Computed values

* the gas-phase reaction B(NMe2) → B + NMe2: a collision-limit estimate on ωB97M(2)//PBE0-D3(BJ) (remark: not checked against measurements) log10 of an upper bound on the high-pressure rate constant in s⁻¹ at 200 °C -39.0, log10 of an upper bound on the high-pressure rate constant in s⁻¹ at 300 °C -29.2, log10 of an upper bound on the high-pressure rate constant in s⁻¹ at 400 °C -22.3
* gas-phase reaction SiH2(AsH3) → SiH2 + AsH3: a collision-limit estimate on ωB97M(2)//PBE0-D3(BJ) (remark: not checked against measurements; a species has a lower, rearranged form) log10 of an upper bound on the high-pressure rate constant in s⁻¹ at 200 °C 8.2, log10 of an upper bound on the high-pressure rate constant in s⁻¹ at 300 °C 9.7, log10 of an upper bound on the high-pressure rate constant in s⁻¹ at 400 °C 10.6
* the gas-phase reaction La(OSiMe3)3 → La(OSiMe3)2 + OSiMe3: a collision-limit estimate on ωB97M-V//PBE0-D3(BJ) (remark: not checked against measurements) log10 of an upper bound on the high-pressure rate constant in s⁻¹ at 200 °C -38.8, log10 of an upper bound on the high-pressure rate constant in s⁻¹ at 300 °C -28.4, log10 of an upper bound on the high-pressure rate constant in s⁻¹ at 400 °C -21.1
* gas-phase reaction TaCl2 → TaCl + Cl: a collision-limit estimate on ωB97M(2)//PBE0-D3(BJ) (remark: not checked against measurements; a ground state's spin is unsure; spin-orbit coupling is treated only roughly; the program warned about an electronic state) log10 of an upper bound on the high-pressure rate constant in s⁻¹ at 200 °C -42.6, log10 of an upper bound on the high-pressure rate constant in s⁻¹ at 300 °C -32.3, log10 of an upper bound on the high-pressure rate constant in s⁻¹ at 400 °C -25.1
* the gas-phase reaction GeMe2(NH2)2 → GeMe(NH2)2 + Me: a collision-limit estimate on r2SCAN-D4//PBE0-D3(BJ) (remark: not checked against measurements) log10 of an upper bound on the high-pressure rate constant in s⁻¹ at 200 °C -13.5, log10 of an upper bound on the high-pressure rate constant in s⁻¹ at 300 °C -7.8, log10 of an upper bound on the high-pressure rate constant in s⁻¹ at 400 °C -3.8
* the gas-phase reaction GeBr → Ge + Br: a collision-limit estimate on r2SCAN-D4//PBE0-D3(BJ) (remark: not checked against measurements) log10 of an upper bound on the high-pressure rate constant in s⁻¹ at 200 °C -23.9, log10 of an upper bound on the high-pressure rate constant in s⁻¹ at 300 °C -17.2, log10 of an upper bound on the high-pressure rate constant in s⁻¹ at 400 °C -12.5
* gas-phase reaction ZrCl4(py) → ZrCl4 + pyridine, py: pyridine: a collision-limit estimate on CCSD(T)//PBE0-D3(BJ) (remark: not checked against measurements) log10 of an upper bound on the high-pressure rate constant in s⁻¹ at 200 °C 7.0, log10 of an upper bound on the high-pressure rate constant in s⁻¹ at 300 °C 8.9, log10 of an upper bound on the high-pressure rate constant in s⁻¹ at 400 °C 10.2
* gas-phase reaction TiCl3(acac) → TiCl2(acac) + Cl, acac: acetylacetonato: a collision-limit estimate on ωB97M-V//PBE0-D3(BJ) (remark: not checked against measurements) log10 of an upper bound on the high-pressure rate constant in s⁻¹ at 200 °C -13.9, log10 of an upper bound on the high-pressure rate constant in s⁻¹ at 300 °C -8.5, log10 of an upper bound on the high-pressure rate constant in s⁻¹ at 400 °C -4.8
* the gas-phase reaction Ti(SiH3)Cl3 → Ti(SiH3)Cl2 + Cl: a collision-limit estimate on ωB97M(2)//PBE0-D3(BJ) (remark: not checked against measurements) log10 of an upper bound on the high-pressure rate constant in s⁻¹ at 200 °C -28.9, log10 of an upper bound on the high-pressure rate constant in s⁻¹ at 300 °C -20.7, log10 of an upper bound on the high-pressure rate constant in s⁻¹ at 400 °C -15.0
* the gas-phase reaction W(OEt)5 → W(OEt)4 + OEt: a collision-limit estimate on r2SCAN-D4//PBE0-D3(BJ) (remark: not checked against measurements) log10 of an upper bound on the high-pressure rate constant in s⁻¹ at 200 °C -14.3, log10 of an upper bound on the high-pressure rate constant in s⁻¹ at 300 °C -8.4, log10 of an upper bound on the high-pressure rate constant in s⁻¹ at 400 °C -4.2
* gas-phase reaction Pt(CO)3(PH3) → Pt(CO)2(PH3) + CO: a collision-limit estimate on PBE0-D3(BJ) (remark: not checked against measurements) log10 of an upper bound on the high-pressure rate constant in s⁻¹ at 200 °C 10.8, log10 of an upper bound on the high-pressure rate constant in s⁻¹ at 300 °C 12.2
* gas-phase reaction Ge(dmp)2 → Ge(dmp) + dmp, dmp: 3-dimethylaminopropyl: a collision-limit estimate on CCSD(T)//PBE0-D3(BJ) (remark: not checked against measurements) log10 of an upper bound on the high-pressure rate constant in s⁻¹ at 200 °C -9.2, log10 of an upper bound on the high-pressure rate constant in s⁻¹ at 300 °C -3.8, log10 of an upper bound on the high-pressure rate constant in s⁻¹ at 400 °C 0.0
* gas-phase reaction Ti(NMe2)3(Me-amd) → Ti(NMe2)3 + Me-amd, Me-amd: N,N'-dimethylacetamidinato: a collision-limit estimate on CCSD(T)//PBE0-D3(BJ) (remark: not checked against measurements; the program warned about an electronic state) log10 of an upper bound on the high-pressure rate constant in s⁻¹ at 200 °C -26.1, log10 of an upper bound on the high-pressure rate constant in s⁻¹ at 300 °C -18.0, log10 of an upper bound on the high-pressure rate constant in s⁻¹ at 400 °C -12.4
* gas-phase reaction CrCp(CO)2(NO) → CrCp(CO)(NO) + CO: a collision-limit estimate on CCSD(T)//PBE0-D3(BJ) (remark: not checked against measurements; a ground state's spin is unsure; a large T1 diagnostic) log10 of an upper bound on the high-pressure rate constant in s⁻¹ at 200 °C 0.2, log10 of an upper bound on the high-pressure rate constant in s⁻¹ at 300 °C 3.5, log10 of an upper bound on the high-pressure rate constant in s⁻¹ at 400 °C 5.8
* gas-phase reaction Ni(CO)3(SMe2) → Ni(CO)2(SMe2) + CO: a collision-limit estimate on PBE0-D3(BJ) (remark: not checked against measurements) log10 of an upper bound on the high-pressure rate constant in s⁻¹ at 200 °C 5.7, log10 of an upper bound on the high-pressure rate constant in s⁻¹ at 300 °C 7.8, log10 of an upper bound on the high-pressure rate constant in s⁻¹ at 400 °C 9.3
* gas-phase reaction MnCp(C2Me2)(CO)2 → MnCp(C2Me2)(CO) + CO, C2Me2: 2-butyne: a collision-limit estimate on ωB97M(2)//PBE0-D3(BJ) (remark: not checked against measurements; far from the other functionals; a ground state's spin is unsure) log10 of an upper bound on the high-pressure rate constant in s⁻¹ at 200 °C -6.6, log10 of an upper bound on the high-pressure rate constant in s⁻¹ at 300 °C -2.1, log10 of an upper bound on the high-pressure rate constant in s⁻¹ at 400 °C 1.1
* gas-phase reaction BiH2I → BiH2 + I: a collision-limit estimate on r2SCAN-D4//PBE0-D3(BJ) (remark: not checked against measurements) log10 of an upper bound on the high-pressure rate constant in s⁻¹ at 200 °C -5.7, log10 of an upper bound on the high-pressure rate constant in s⁻¹ at 300 °C -2.0, log10 of an upper bound on the high-pressure rate constant in s⁻¹ at 400 °C 0.6
* gas-phase reaction SiF3(NHtBu) → SiF3 + NHtBu: a collision-limit estimate on PBE0-D3(BJ) (remark: not checked against measurements) log10 of an upper bound on the high-pressure rate constant in s⁻¹ at 200 °C -30.6, log10 of an upper bound on the high-pressure rate constant in s⁻¹ at 300 °C -21.8, log10 of an upper bound on the high-pressure rate constant in s⁻¹ at 400 °C -15.6
* the gas-phase reaction GaCl(OiPr)2 → Ga(OiPr)2 + Cl: a collision-limit estimate on r2SCAN-D4//PBE0-D3(BJ) (remark: not checked against measurements) log10 of an upper bound on the high-pressure rate constant in s⁻¹ at 200 °C -28.9, log10 of an upper bound on the high-pressure rate constant in s⁻¹ at 300 °C -21.0, log10 of an upper bound on the high-pressure rate constant in s⁻¹ at 400 °C -15.4
* gas-phase reaction Co(vtms)(CO)2(NO) → Co(vtms)(CO)(NO) + CO, vtms: vinyltrimethylsilane: a collision-limit estimate on r2SCAN-D4//PBE0-D3(BJ) (remark: not checked against measurements; the functionals disagree widely; the program warned about an electronic state) log10 of an upper bound on the high-pressure rate constant in s⁻¹ at 200 °C 2.3, log10 of an upper bound on the high-pressure rate constant in s⁻¹ at 300 °C 5.1, log10 of an upper bound on the high-pressure rate constant in s⁻¹ at 400 °C 7.0
* gas-phase reaction InMe2(tBu) → InMe2 + tBu: a collision-limit estimate on ωB97M-V//PBE0-D3(BJ) (remark: not checked against measurements) log10 of an upper bound on the high-pressure rate constant in s⁻¹ at 200 °C -4.8, log10 of an upper bound on the high-pressure rate constant in s⁻¹ at 300 °C -0.7, log10 of an upper bound on the high-pressure rate constant in s⁻¹ at 400 °C 2.3
* gas-phase reaction YCp2(CF3) → YCp2 + CF3: a collision-limit estimate on r2SCAN-D4//PBE0-D3(BJ) (remark: not checked against measurements) log10 of an upper bound on the high-pressure rate constant in s⁻¹ at 200 °C -19.5, log10 of an upper bound on the high-pressure rate constant in s⁻¹ at 300 °C -12.8, log10 of an upper bound on the high-pressure rate constant in s⁻¹ at 400 °C -8.1
* gas-phase reaction SnF4(NMe3) → SnF4 + NMe3: a collision-limit estimate on r2SCAN-D4//PBE0-D3(BJ) (remark: not checked against measurements) log10 of an upper bound on the high-pressure rate constant in s⁻¹ at 200 °C 2.8, log10 of an upper bound on the high-pressure rate constant in s⁻¹ at 300 °C 5.6, log10 of an upper bound on the high-pressure rate constant in s⁻¹ at 400 °C 7.5
* gas-phase reaction Sn(OtBu)4 → Sn(OtBu)3 + OtBu: a collision-limit estimate on ωB97M-V//PBE0-D3(BJ) (remark: not checked against measurements) log10 of an upper bound on the high-pressure rate constant in s⁻¹ at 200 °C -15.7, log10 of an upper bound on the high-pressure rate constant in s⁻¹ at 300 °C -9.3, log10 of an upper bound on the high-pressure rate constant in s⁻¹ at 400 °C -4.8